Simulation summary

PET-OMat-S (machine-learned potential) run on Np₄SO₃ (space group Pm3̄m), selenium-for-sulfur substitution, 1 of 4 replaced finished: substitution energy = 2.31 eV
r2SCAN run on B₄PAsSb₂ (space group I4̄2m), neutral antisite antimony on the phosphorus sublattice, 40-atom cell, μi = μi(pure element) finished: formation energy = 1.44 eV
HSE06 run on Pt₂Zn₄AlSi, (112̄0) thin film, thickness ≈ 10 Å, indices referred to the ordered cell, Ni substituted for the outermost Pt finished: work function = 4.67 eV
r2SCAN+SOC run on AlB2-type HfB₂, niobium-for-hafnium substitution, 1 of 8 replaced finished: density of states within about 0.4 eV of the Fermi level = 0.135 states/eV per atom
HSE06 run on Ca₂Ir₃AuGe₄ (space group P4̄m2), neutral gold vacancy, 40 atoms/cell finished: density of states within about 0.4 eV of the Fermi level = 0.410 states/eV per atom
r2SCAN+D3(BJ) run on Ag₂RhCl₆ (space group R3̄), neutral antisite rhodium on the silver sublattice, 36-atom cell, μi = μi(pure element) finished: formation energy = -1.27 eV
r2SCAN+SOC run on Sc₅ZrRu₆ (space group C2/m), yttrium-for-scandium substitution (site 3 of 3), 1 of 10 replaced (remark: doubtful: it includes the strain energy of another functional's geometry) finished: substitution energy = 0.73 eV
r2SCAN run on Pb₂CdSe₃ (101̄0) surface (space group P3̄m1), 3.6-Å-thick slab finished: computed smallest direct gap = 1.014 eV
r2SCAN run on Nb4Mn4Ni4AlGa3 (space group P-43m) finished: volume = 13.1 Å³ per atom
HSEsol run on BiSb₃S₂Te₄ (space group Pm), nanosheet, 2L finished: computed band gap = 0.76 eV
TASK run on LaGe₃ (space group R3̄m), silicon-for-germanium substitution (12-fold site), doped with 2.78% silicon (remark: doubtful) finished: density of states within about 0.4 eV of the Fermi level = 0.409 states/eV per atom
HSE06 run on Pt₄NiPd₃Au₄Ga₄ (space group I4mm) finished: volume = 15.1 Å³ per atom
r2SCAN run on CsK2AsO4 (space group I-42m) finished: electron effective mass = 0.44 electron masses
r2SCAN run on TaCo₂Ni (space group P4/mmm), neutral antisite tantalum on the nickel sublattice, 32 atoms/cell finished: density of states within about 0.4 eV of the Fermi level = 0.481 states/eV per atom, spin polarisation near the Fermi level = -31.89 %, net spin moment of the cell = 9.528 μB, largest spin moment on one atom = 0.765 μB
HSE06 run on fergusonite LuTaO₄ (space group C2/c), phosphorus-for-oxygen substitution (3-fold site), 1 of 16 replaced finished: substitution energy = 7.77 eV
r2SCAN run on SrPbCrReO₆ (space group F4̄3m) (remark: doubtful: it includes the strain energy of another functional's geometry) finished: formation energy = -2.14 eV per atom
HSE06 run on ScAu2Si (space group Cmcm), (110) surface, 11.1 Å film finished: computed band gap = 0.00 eV
HSE06 run on Ca₃Cu₂O₅ (space group Immm), neutral copper vacancy, 50-atom cell, μi = μi(pure element) (remark: doubtful: it includes the strain energy of another functional's geometry) finished: formation energy = 0.85 eV
HSE06 run on damiaoite (PtIn₂), lead-for-platinum substitution, 1 of 8 replaced finished: density of states within about 0.4 eV of the Fermi level = 0.301 states/eV per atom
r2SCAN run on In₄GaN₅ (space group Imm2) finished: volume = 14.7 Å³ per atom
rVV10 run on TaMn2S6 (space group C2/m), neutral Mn vacancy, 27-atom cell, from the pure elements finished: formation energy = 3.22 eV
rMS-RPBEl run on RbEuS2 (space group R-3m), As substituting for S, 1 in 14 (remark: doubtful: it includes the strain energy of another functional's geometry) finished: substitution energy = 2.29 eV
r2SCAN run on H₂CuSeO₅ (space group P1̄), neutral interstitial fluorine, 36-atom cell, μi = μi(pure element) (remark: doubtful) finished: formation energy = -0.02 eV
PBEsol run on Co₄Pt₃Ni (010) surface (space group Immm), 5.6-Å-thick slab finished: mean distance to the nearest neighbour = 2.504 Å, distance between the film's outermost nuclei = 3.878 Å, shortest distance between two atoms = 2.451 Å